| Crystal | Symmetry | System | Theory | Remark | Result |
|---|---|---|---|---|---|
| Ag2CdSiS4 | Pmn21 | W substituting for Cd, 1 in 4 | r2SCAN | - | cell spin magnetic moment 2 μ_B; maximum spin magnetic moment on a single atom 0.981 μ_B |
| tetragonal V4W3Mn | P4/mmm | (110) surface plane, t_film = 10.6 Å | r2SCAN+rVV10 | - | work function Φ 4.91 eV |
| tetragonal NbWMo2Si8 | I4/mmm | neutral point defect W_Mo, 24-atom supercell, referenced to the pure elements | MS2 | doubtful: it includes the strain energy of another functional's geometry | defect formation enthalpy ΔHf 0.42 eV |
| orthorhombic ordered In0.5Al0.5As0.5Sb0.5 | Pmn2_1 | (100) surface plane, t_film = 6.5 Å | HSE12 | - | ionisation energy 5.70 eV |
| rhombohedral Mg3Zn4S2Se5 | R3m | neutral point defect Vac_Zn (site 1 of 4), 42-atom supercell, referenced to the pure elements | r2SCAN+D3(BJ) | doubtful: it includes the strain energy of another functional's geometry | defect formation enthalpy ΔHf 4.00 eV |
| ScAgSn2Se4 | P2/m | neutral Sc-on-Sn antisite (site 2 of 2), 32-atom cell | r2SCAN | - | average outward movement of the atoms coordinating the defect site -0.202 angstrom; largest displacement magnitude among host-lattice atoms 0.221 angstrom |
| monoclinic SnIrPtO6 | Cm | - | r2SCAN+D3(BJ) | - | mean Pt–neighbor distance (6 nearest neighbors) 2.036 angstrom; mean Ir–neighbor distance (6 nearest neighbors) 2.026 angstrom |
| hexagonal Y2IrGa3 | P6_3/mmc | point defect Si_Ga, 1 of 18 replaced | HSE06 | - | N(E) within ~0.4 eV of EF 0.403 states/eV per atom |
| tetragonal Y2RhAl4Ge2 | I4/mmm | - | r2SCAN+rVV10 | - | N(E) within ~0.2 eV of EF 0.242 states/eV per atom |
| tetragonal Y4Ga2N | I4/mmm | (001) surface plane, t_film = 14.8 Å | LDA | doubtful: it includes the strain energy of another functional's geometry | surface energy σ 0.82 J/m² |
| Pu2Ir3Rh3B4 | P6/mmm | - | PBEsol+SOC | - | N(E) within ~0.4 eV of EF 0.853 states/eV per atom; maximum spin magnetic moment on a single atom 4.792 μ_B; maximum absolute m_orb over all atomic sites 3.039 μ_B |
| CaMgSb2 | - | (100) film, about 9 Å thick ({100} on the underlying tetragonal axes), with Cd for the outermost Mg | LDA | doubtful: the gap is so narrow that the bands may be crossed or inverted | theoretical min. direct gap 0.225 eV |
| rhombohedral La2PbSnO6 | R3 | neutral point defect Vac_Sn, 40-atom supercell, referenced to the pure elements | PBEsol | - | defect formation enthalpy ΔHf 5.34 eV |
| cubic ordered Ba0.5Sr0.5Hf0.5Zr0.5O3 | F-43m | - | PBEsol | - | ρ 6.910 g/cm³; average nearest-neighbour interatomic distance 2.236 angstrom; length of lattice vector a 8.280 angstrom; mean Ba–neighbor distance (12 nearest neighbors) 2.928 angstrom; mean Sr–neighbor distance (12 nearest neighbors) 2.928 angstrom |
| SrLaNiO4 | I4mm | Sn substituting for Ni, 1 in 5 | PBEsol | - | N(E) within ~0.4 eV of EF 0.187 states/eV per atom; spin polarization near EF 13.18 %; cell spin magnetic moment 0.985 μ_B; maximum spin magnetic moment on a single atom 0.188 μ_B |
| hexagonal Zr4GeC2As | P-6m2 | - | PBEsol | - | frequency of the lowest Γ-point optical mode (negative values denote imaginary frequencies) 90.60 cm^-1 |